First-principles data

DLPNO-CCSD(T)/CBS//B3LYP-D4 plus ωB97M-V/SMD solvation with no outer waters predicts that the aqueous half-reaction [SnF2(OH)2(H2O)2] + 2 H⁺ + 2 e⁻ ⇌ [SnF2(H2O)] + 3 H2O (remark: the same calculation in ωB97M-V/SMD missed its lab check; the method's mean absolute error on like measurements is 0.29 V) has a standard electrode potential vs SHE of 0.35 V.

ωB97M-V/SMD//B3LYP-D4 with 12 explicit outer waters predicts that the aqueous [Pd(OH)5(H2O)]⁻/[Pd(OH)3(H2O)]⁻ redox couple (reduction consumes 2 H⁺ and 2 e⁻ and releases 2 H2O) (remark: the method's mean absolute error on like measurements is 0.19 V) has a standard electrode potential vs SHE of 1.50 V.

PBE0-D3(BJ)/SMD//B3LYP-D4 with no outer waters and a literature proton hydration energy gives the aqueous half-reaction [CeCl(H2O)7]³⁺ + e⁻ ⇌ [CeCl(H2O)7]²⁺ (remark: the same calculation in ωB97M-V/SMD missed its lab check; the method's mean absolute error on like measurements is 0.38 V) a standard electrode potential vs SHE of 2.47 V.

r2SCAN-D4/SMD//B3LYP-D4 with no outer waters and a literature proton hydration energy gives the aqueous half-reaction [Sn(H2O)6]⁴⁺ + 2 e⁻ ⇌ [Sn(H2O)5]²⁺ + H2O (remark: the same calculation in ωB97M-V/SMD missed its lab check; the method's mean absolute error on like measurements is 0.26 V) a standard electrode potential vs SHE of 1.32 V.

r2SCAN-D4/SMD//B3LYP-D4 with 12 explicit outer waters predicts that the aqueous half-reaction [Ru(NO3)(H2O)5]²⁺ + e⁻ ⇌ [Ru(NO3)(H2O)5]⁺ (ligand, in any protonation state: nitrate) (remark: the method's mean absolute error on like measurements is 0.30 V) has a standard electrode potential vs SHE of -0.04 V.

LC-ωPBE-D3(BJ)/SMD//B3LYP-D4 with no outer waters gives the aqueous half-reaction [VO2Cl2]⁻ + H2O + H⁺ + e⁻ ⇌ [VOCl2(OH)(H2O)]⁻ (remark: the same calculation in ωB97M-V/SMD missed its lab check; the method's mean absolute error on like measurements is 0.44 V) a standard electrode potential vs SHE of 0.79 V.

PBE0-D3(BJ)/SMD//B3LYP-D4 with 12 explicit outer waters predicts that the aqueous half-reaction [MoO2F2(H2O)2] + H⁺ + e⁻ ⇌ [MoOF2(OH)(H2O)2] (remark: the method's mean absolute error on like measurements is 0.19 V) has a standard electrode potential vs SHE of 0.38 V.

PBE0-D3(BJ)/SMD//B3LYP-D4 with 12 explicit outer waters predicts that the aqueous half-reaction [MoF3(OH)2(H2O)]⁻ + H⁺ + e⁻ ⇌ [MoF3(OH)(H2O)2]⁻ (remark: the method's mean absolute error on like measurements is 0.19 V) has a standard electrode potential vs SHE of 0.20 V.

ωB97M-V/SMD//B3LYP-D4 with 12 explicit outer waters predicts that the aqueous half-reaction [AsO(OH)3] + 2 H⁺ + 2 e⁻ ⇌ [As(OH)3] + H2O (remark: the method's mean absolute error on like measurements is 0.19 V; a structure keeps a stray imaginary mode) has a standard electrode potential vs SHE of 0.44 V.

ωB97M-V/SMD//B3LYP-D4 with 12 explicit outer waters gives the aqueous half-reaction [MoOCl2(OH)(H2O)2] + H⁺ + e⁻ ⇌ [MoOCl2(H2O)3] (remark: the method's mean absolute error on like measurements is 0.19 V) a standard electrode potential vs SHE of 0.23 V.

r2SCAN-D4/SMD//B3LYP-D4 with no outer waters and a literature proton hydration energy predicts that the aqueous half-reaction [MoOCl(OH)3(H2O)]⁻ + e⁻ ⇌ [MoCl(OH)5]²⁻ (remark: the same calculation in ωB97M-V/SMD missed its lab check; the method's mean absolute error on like measurements is 0.26 V) has a standard electrode potential vs SHE of -1.42 V.

PBE0-D3(BJ)/SMD//B3LYP-D4 with no outer waters predicts that the aqueous half-reaction [VOCl(H2O)4]⁺ + H⁺ + e⁻ ⇌ [VCl(OH)(H2O)4]⁺ (remark: the same calculation in ωB97M-V/SMD missed its lab check; the method's mean absolute error on like measurements is 0.38 V) has a standard electrode potential vs SHE of 0.49 V.

r2SCAN-D4/SMD//B3LYP-D4 with no outer waters predicts that the aqueous half-reaction [Ti(OH)4(H2O)2] + H⁺ + e⁻ ⇌ [Ti(OH)3(H2O)3] (remark: the same calculation in ωB97M-V/SMD missed its lab check; the method's mean absolute error on like measurements is 0.26 V) has a standard electrode potential vs SHE of -1.01 V.

ωB97M-V/C-PCM//B3LYP-D4 with no outer waters gives the aqueous half-reaction [Co(OH)3(H2O)3] + H⁺ + e⁻ ⇌ [Co(OH)2(H2O)4] (remark: the same calculation in ωB97M-V/SMD missed its lab check) a standard electrode potential vs SHE of 1.51 V.

LC-ωPBE-D3(BJ)/SMD//B3LYP-D4 with no outer waters and a literature proton hydration energy predicts that the aqueous half-reaction [Ru(C6H4O2)(H2O)4]⁺ + e⁻ ⇌ [Ru(C6H4O2)(H2O)4] (ligand, in any protonation state: catecholate) (remark: the same calculation in ωB97M-V/SMD missed its lab check; the method's mean absolute error on like measurements is 0.44 V) has a standard electrode potential vs SHE of -0.32 V.

PBE0-D3(BJ)/SMD//B3LYP-D4 with no outer waters predicts that the aqueous [SnF(OH)4(H2O)]⁻/[SnF(OH)2]⁻ redox couple (reduction consumes 2 H⁺ and 2 e⁻ and releases 3 H2O) (remark: the same calculation in ωB97M-V/SMD missed its lab check; the method's mean absolute error on like measurements is 0.38 V) has a standard electrode potential vs SHE of 0.34 V.